DFT results

WO2Cl2 on the Si-precovered (14.5 atoms nm⁻²), Si-terminated tetragonal WSi2(112) surface, periodic surface cell of 1.24 square nanometres by rev-vdW-DF2 (remark: the surface itself rearranges; the search may have missed a lower arrangement of the layer) => minimum adsorbate–surface W–Si distance 2.62 Å, minimum adsorbate–surface O–Si distance 1.70 Å, d_max(W-Cl) within the adsorbate 2.35 Å, d_max(W-O) within the adsorbate 1.87 Å